DFT (PBEsol) run on chalcopyrite ZnSiN2 finished: average electron effective mass = 0.35 m_0
OFR2 run on Mg2Hg3S5 (R-3m) finished: mean density of states in a window of roughly ±0.2 eV centred on E_F = 0.306 states/eV per atom
mBEEF run on tetragonal Sr4SbPBr2 (#119), P = 4 GPa finished: volume = 31.2 Å3/atom
DFT (PBEsol) run on tetragonal Cd4S2SeTe (#121) finished: average electron effective mass = 0.07 m_0
r2SCAN meta-GGA run on CdSn3Se4 (P4/mmm) finished: mean density of states in a window of roughly ±0.2 eV centred on E_F = 0.073 states/eV per atom
DFT (PBEsol) run on orthorhombic HfO2 (#29) finished: ε(0) = 22.3 [expt.: HfO2 (orthorhombic ferroelectric, Pca21): static permittivity = 30 (approximate value, polycrystalline film)]
r2SCAN meta-GGA run on orthorhombic KRb3Cl4F4 (#38) finished: average electron effective mass = 1.78 m_0
PET-OMat-S+D3(BJ) (machine-learned potential) run on MgVBr4 (P2/m) finished: volume = 25.5 Å3/atom
DFT (PBEsol) run on orthorhombic Ti3Mn (#71), P = 4.5 GPa finished: minimum optical phonon frequency ω_min at the Γ point (imaginary modes negative) = 104.3 1/cm
DFT (PBEsol) run on monoclinic TiPt (#11) finished: mean density of states in a window of roughly ±0.2 eV centred on E_F = 0.868 states/eV per atom, average Fermi velocity = 3.524 10⁵ m/s
DFT (PBEsol) run on hexagonal NaO (#187) finished: relative permittivity ε_r (electronic contribution, averaged over directions) = 2.621, mean long-wavelength refractive index = 1.619
MACE-MPA-0 (machine-learned potential) run on Ag2HgGeTe4 (I-4), +0.75% biaxial strain in the (001) plane finished: volume = 33.8 Å3/atom
DFT-LDA run on CdI2-type VI2 (P-3m1), +3% uniaxial strain along [1-100] finished: magnetization M = 1.00 μB per atom
vdW-DF3-opt2 run on rhombohedral CaHOF (#160), +1.6% (0001) biaxial strain finished: minimum optical phonon frequency ω_min at the Γ point (imaginary modes negative) = 227.9 1/cm
DFT-LDA run on orthorhombic Li4CuNI2 (#71) finished: average electron effective mass = 0.38 m_0
DD-r2SCANH+SOC run on rhombohedral ZnHfF6 (#148) finished: calculated bandgap = 12.31 eV
MACE-MPA-0 (machine-learned potential) run on tetragonal LaPtGe3 (#107) finished: formation energy from the elements = -0.77 eV atom⁻¹
r2SCAN+D3(BJ) run on InAl3P3As (P3m1) finished: ε(0) = 10.2
HSE06 hybrid DFT run on Mg3BN3 (P63/mmc) (remark: doubtful: it includes the strain energy of another functional's geometry) finished: ΔE relative to P4/mmm = -53.49 meV per atom
r2SCAN meta-GGA run on tetragonal EuAgSeF (#129), [110] axis strained uniaxially by +3% (remark: without LO-TO splitting) finished: highest phonon wavenumber at q = 0 (without LO–TO splitting) = 282 1/cm
r2SCAN+D3(BJ)-ATM run on rhombohedral HgZnO2 (#160) finished: volume = 14.1 Å3/atom
DD-RSH-CAM+SOC run on rhombohedral Mg2Cd2HgTe5 (#160), P = 4.5 GPa finished: calculated bandgap = 1.64 eV
r2SCAN+D3(BJ)-ATM run on monoclinic Zr2TiS3H3I3 (#8) finished: minimum optical phonon frequency ω_min at the Γ point (imaginary modes negative) = 100.9 1/cm, relative permittivity ε_r (electronic contribution, averaged over directions) = 8.645, mean long-wavelength refractive index = 2.940
DFT (PBEsol) run on SiGe3C6 (Cm) (remark: doubtful: the cell and its end members may not have kept one structure) finished: mixing energy relative to Si2C3 and Ge2C3 in the C2/m structure = 3.089 meV per atom
HSE12 run on tetragonal Ba5In (#123), +2.4% (100) biaxial strain, out-of-plane dimension fixed finished: mean density of states in a window of roughly ±0.2 eV centred on E_F = 1.040 states/eV per atom, strain energy = 5.599 meV per atom, average of the two in-plane principal stresses (tension taken as positive) = 0.607 GPa
DFT (PBEsol) run on trigonal Ag3CuAl2 (#156) finished: volume = 15.6 Å3/atom
r2SCAN meta-GGA run on orthorhombic Nb3Cu (#65) finished: ρ_calc = 8.628 g/cm^3, average distance from each atom to its closest neighbor = 2.708 Å, cell length a = 3.453 Å, b-axis length = 4.263 Å, c = 8.950 Å, ⟨d_NN⟩ (Nb site, 14-fold coordination) = 2.993 Å
HISS+SOC run on cubic Ti3Pd (#223) finished: volume = 15.9 Å3/atom
r2SCAN+rVV10 run on orthorhombic InGaTe3 (#36) (remark: doubtful: it includes the strain energy of another functional's geometry) finished: formation energy from the elements = -0.37 eV atom⁻¹
r2SCAN meta-GGA run on orthorhombic Zn3Se2Te (#44) (remark: without LO-TO splitting) finished: highest phonon wavenumber at q = 0 (without LO–TO splitting) = 216 1/cm
HSE06+BSE run on ilmenite-type ZnSiO3 (#148), P = 5 GPa finished: n at 589 nm including e–h interaction = 1.903 [expt.: ZnSiO3 (amorphous) at ambient pressure: refractive index = 1.65 (at 589 nm)]
r2SCAN+D3(BJ)-ATM run on monoclinic Te3SeO8 (#5), P = 8 GPa finished: calculated smallest direct gap = 3.559 eV